Calculated properties

## WC (P-6m2), Si on W's site
PBEsol on r²SCAN geometries results
remark: not checked against measurements
Si impurity formation energy, referenced to bulk Si and bulk W: 4.16 eV

## hydrogen-terminated germanium (110) with one Ge-H bond per top-layer atom, etch step (*Ge)(*GeH)2GeF + HF(g) + HF(g) → (*Ge)(*GeH)GeF2 + *GeH2 + HF(g) (HF breaking the Ge-Ge chain bond, with a second HF as the proton's relay), lateral cell size: 1.36 nm²
transition-state theory on RPBE//r²SCAN+rVV10 results
remark: r2SCAN+rVV10 missed its lab check on barriers
log base 10 of the per-second reaction rate constant of the adsorbed species at 25 °C: -25.8
log base 10 of the per-second reaction rate constant of the adsorbed species at 250 °C: -9.5
log base 10 of the per-second reaction rate constant of the adsorbed species at 600 °C: -0.8

## N* on N/Ti-terminated TiN(100), periodic surface cell of 1.07 square nanometres
RPBE//rev-vdW-DF2 results
remark: not checked against measurements
average formation energy per adsorbed species at 0.9 per square nanometre, relative to N2 in the gas phase: 1.40 eV

## shorted parallel-plate capacitor made of (0001)-oriented WZ AlN and (101)-oriented, oxygen-terminated RuO2 electrodes, single-domain slab with 8 cation planes, rutile-structured RuO2 strained to match it
TASK on r²SCAN+rVV10 geometries results
remark: the same calculation in r2SCAN+rVV10 missed its lab check; an electrode reconstructed; an interface reacted; includes any change in the interface's bonding
change in the interfacial barrier E_C − E_F on ferroelectric switching (P away from minus toward the electrode): 1.47 eV

## HfZrO4 (P-1), S on O's site, an ordered alloy, on the 2i site with 1 Hf + 2 Zr + 1 O neighbours at a mean 2.20 Å, with the pure elements as reservoirs
HSE06 results
remark: not checked against measurements
midgap formation energy: 4.96 eV
most stable charge state with the Fermi level at midgap: 0.00 e
formation energy E_f of the defect with charge +4 for a Fermi level at the top of the valence band: -2.41 eV
formation energy E_f of the defect with charge +2 for a Fermi level at the top of the valence band: 0.73 eV
formation energy E_f of the defect with charge 0 for a Fermi level at the top of the valence band: 4.96 eV

## gas-phase reaction NiCl2 + NH3 → NiCl(NH2) + HCl
PBE0-D3(BJ) results
remark: not checked against measurements
ΔrH(298 K): 81.6 kJ mol⁻¹
reaction entropy change at 298 K, 1 bar: 12 J/(mol K)

## interstitial atom of Se sitting inside the free-standing Janus 2H-WSSe monolayer
dielectric-dependent range-separated hybrid r²SCAN results
remark: the same atoms are lower as another defect; such values missed their lab check
acceptor ionization energy (-1/0): 2.58 eV
charge-state transition level (-1/0) under the CBM: 0.18 eV
CTL (0/-1) w.r.t. vacuum: -3.53 eV
charge-state transition level (-2/-1) referenced to the VBM: 2.84 eV
charge-state transition level (-2/-1) under the CBM: -0.07 eV
CTL (-1/-2) w.r.t. vacuum: -3.28 eV

## the aqueous equilibrium [Ni(H2O)6]²⁺ + C6H5O⁻ ⇌ [Ni(C6H5O)(H2O)5]⁺ + H2O, ligand, in any protonation state: phenolate
PBE0-D3(BJ)/SMD//B3LYP-D4 with 12 explicit outer waters results
remark: the same calculation in ωB97M-V/SMD missed its lab check; the method's mean absolute error on like measurements is 2.2 log units
common logarithm of the equilibrium binding constant at 25 °C: 5.3

## sellaite (MgF2), O-for-F substitution (O(F))
r²SCAN with HSE06 band edges results
remark: the carriers may be the host's own; a charge may not be stable; the host's gap may be too narrow; this method missed its lab check
charge-state transition level (0/+1) referenced to the VBM: 1.39 eV
donor ionization energy (0/+1): 8.08 eV

## wurtzite GaN (P6_3mc, No. 186), Au-for-Ga substitution (Au(Ga)), net magnetization 2 μB (q = 0), 1 μB (q = -1)
HSE06 + one-dimensional multiphonon theory results
remark: from an extrapolated curve; other routes probably dominate; such values missed their lab check badly, and real capture can be far faster
σ_p(T = 150 K) for direct multiphonon capture of a hole at a defect of charge -1: 6.7e-20 cm²
σ_p(T = 450 K) for direct multiphonon capture of a hole at a defect of charge -1: 6.1e-19 cm²
hole capture coefficient C_p at 300 K by direct multiphonon capture, initial charge state -1: 1.7e-12 cm³/s
thermal activation energy of σ_p near 300 K, hole capture by the defect in charge state -1: 0.06 eV

## ion-pair process e⁻ + SiF2(NH3) → [SiF2]⁻ + [NH3]⁺ + e⁻ (gas phase)
CCSD(T)//ωB97X-D3(BJ) results
remark: not checked against measurements
reaction threshold energy from thermochemistry at 0 K: 10.50 eV

## bimolecular oxidative-addition reaction between Ru(C6H6)(g) and NH3(g) producing RuH(C6H6)(NH2)(g)
transition-state theory with Eckart tunneling on ωB97M-V//ωB97X-D3(BJ) (ωB97X-V for some structures) results
remark: this method missed its lab check on rates; needs a change of spin, so may be far slower; may be far slower at low pressure
log_10 P_rxn per collision (triplet PES, T = 100 °C, high-pressure limit): -6.0
log_10 P_rxn per collision (triplet PES, T = 200 °C, high-pressure limit): -5.5
log_10 P_rxn per collision (triplet PES, T = 300 °C, high-pressure limit): -5.1
log_10 P_rxn per collision (triplet PES, T = 400 °C, high-pressure limit): -4.8

## zinc-blende Ge0.5Si0.5 (F-43m, No. 216), Br-for-Ge substitution (Br(Ge)), ordered structure, +1 charge state, defect concentration 1×10²⁰ cm⁻³, electron-phonon scattering neglected
PBEsol (partly with r²SCAN force constants) + T-matrix and Boltzmann transport results
remark: the same calculation in r2SCAN missed its lab check on dopants that give free carriers; rough, as its electronic state depends on the k-points; the real, disordered material conducts heat much less well
average phonon-defect scattering rate at 0.5 THz due to force-constant changes only: 0.091 ns⁻¹
average phonon-defect scattering rate at 1 THz due to force-constant changes only: 1.7 ns⁻¹
average phonon-defect scattering rate at 1.5 THz due to force-constant changes only: 20 ns⁻¹
average phonon-defect scattering rate at 2 THz due to force-constant changes only: 150 ns⁻¹
average phonon-defect scattering rate at 3 THz due to force-constant changes only: 95 ns⁻¹
average phonon-defect scattering rate at 4 THz due to force-constant changes only: 110 ns⁻¹

## Sr-substituted polar orthorhombic HfO2 with Sr on 3.12% of cation sites and 1.56% of the O sites vacant to compensate it, epitaxially strained to the (001) plane of the polar phase at +3% biaxial strain, in its own lowest-energy orientation, single Hf31SrO63 SQS
r²SCAN+rVV10 results
average effective coordination number of Sr: 6.2
average bond distance of Sr to its bonded neighbors: 2.458 Å
average effective coordination number of Hf: 6.4
average bond distance of Hf to its bonded neighbors: 2.134 Å
average effective coordination number of O: 3.2
average bond distance of O to its bonded neighbors: 2.137 Å

## removal of one oxygen atom from an isolated AsO2I molecule to leave AsOI
r²SCAN-D4//ωB97X-D3(BJ) results
remark: not checked against measurements
dissociation energy at 0 K: 3.12 eV

## interstitial F at the coincidence interface of NiAl(110) with Ru(0001), one solute atom per 0.93 nm², matched at 8:15 surface cells, rotated by 30°, Ru strained by -0.2% and -2.2%
PBEsol results
remark: not checked against measurements; an idealized interface, with no sites tried inside the Ru
interstitial segregation energy from bulk NiAl at the lowest-energy segregation site (negative if exothermic): -0.85 eV

## reaction of the HF2⁻ anion with Sn(OH)3–OSn(OH)3 (model compound for SnO2) that cleaves the Sn–O linkage in water, 3 additional explicit waters, etchant concentration 1 mol/L, via initial coordination of the entering group to the metal
ωB97M-V/SMD//B3LYP-D4 results
remark: this method missed its lab check; includes the metal's uptake of water; the metal may hold too few waters; forms with a further bridge, which can be much lower, were left out
free energy of the pre-reaction complex with respect to the isolated reactants at 25 °C: -50.7 kJ mol⁻¹
G_rel of the Sn–F bond-forming, H-transfer transition state TS1 (25 °C, zero at separated reactants): -39.1 kJ mol⁻¹
Gibbs energy change at 25 °C from the separated reactants to the first intermediate (bond uncleaved, metal bearing a new group other than water): -89.1 kJ mol⁻¹
ΔG_TS2 (Sn-F bond forming + H transfer, T = 25 °C, relative to the free reactants): -54.9 kJ mol⁻¹
relative free energy of the bond-intact second intermediate bearing a new non-aqua ligand on the metal (25 °C, sum of isolated reactants set to zero): -124.7 kJ mol⁻¹
free energy of the third transition state (Sn-O bond breaking) with respect to the isolated reactants at 25 °C: -80.9 kJ mol⁻¹

## TeEt2 adsorbed on hydroxylated α-Al2O3(0001), with 15.3 bridging OH per nm², intact molecule, surface coverage 0.73 nm^-2
r²SCAN+rVV10 results
E_def(surface): 0.04 eV
adsorbate preparation energy: 0.06 eV
interaction energy between the distorted adsorbate and distorted surface: -0.79 eV
ΔE_c,nl on adsorption (nonlocal dispersion term): -0.39 eV

## clean ruthenium (0001) surface, reaction [C6H6N]* + AlMe3 → Me* + [C6H6N]AlMe2* (AlMe3 = trimethylaluminium) at a full inhibitor layer of aniline (bound by aniline → C6H6N* + ½ H2; 1.9 per nm²), in-plane cell area 1.57 nm², pressure of the gas 10 Pa
transition-state theory on r²SCAN+rVV10 results
remark: not checked against measurements; a higher saddle may lie on the way; from a constrained structure, not a true saddle; the product can fall back, so it assumes a further step that takes 1 s; with estimated vibrations
base-10 logarithm of the per-site net rate in s⁻¹ at 150 °C, assuming no competing reactions: -2.6
base-10 logarithm of the per-site net rate in s⁻¹ at 250 °C, assuming no competing reactions: -2.1
base-10 logarithm of the per-site net rate in s⁻¹ at 350 °C, assuming no competing reactions: -3.0

## the gas-phase dissociative ionization e⁻ + CHClBrI → CClBrI + H⁺ + 2 e⁻
CCSD(T)//ωB97X-D3(BJ) results
reaction threshold energy from thermochemistry at 0 K: 17.53 eV

## H3O⁺-promoted hydrolysis of the Si–N bond of the Si3N4 model cluster Si(NHSiH3)(NH2)2-NHSiH3 in water, 3 additional explicit water molecules, 1 M etchant, associative pathway, not the lowest path found
ωB97M-V/C-PCM//B3LYP-D4 results
remark: this method missed its lab check; ωB97M-V's Si-N barriers are far below those from measured etch rates
largest free energy barrier at 25 °C measured from the reactants or any preceding minimum: 69.8 kJ mol⁻¹

## GaAs (F-43m), in tension along [211], other stresses relaxed
RPBE results
remark: the same calculation in r2SCAN missed its lab check
ideal tensile strength σ_ideal at the first Cauchy stress maximum: 9.91 GPa

## β-Si3N4(0001) surface bearing 6.0 OH and 6.0 NH per square nanometer, ordered monolayer of the aminosilane C15H35NSi (O-H* + R-SiMe2(NMe2) → O-SiMe2R* + HNMe2, R = undecyl), molecules packed at 2 per nm², 1 to a cell
BEEF-vdW on rev-vdW-DF2 geometries results
remark: this kind of calculation missed its lab check; such changes were mostly too negative
change in work function after coating, taken as the vacuum-level step with band bending neglected: -1.01 eV

## Mo(110), with half a layer of O in threefold hollows (2×1), RuO4 adsorbed, 1.12 nm² cell
transition-state theory on optB88-vdW//r²SCAN+rVV10 results
remark: not checked against measurements; includes a rearrangement of the surface; the adsorbed molecule has a nearly broken bond
Arrhenius E_a for molecular desorption at 250 °C: 6.33 eV
log10 of the rate coefficient for molecular desorption in s⁻¹ at 150 °C: -57.7
log10 of the rate coefficient for molecular desorption in s⁻¹ at 250 °C: -43.3
log10 of the rate coefficient for molecular desorption in s⁻¹ at 350 °C: -33.5
log10 of the rate coefficient for molecular desorption in s⁻¹ at 450 °C: -26.5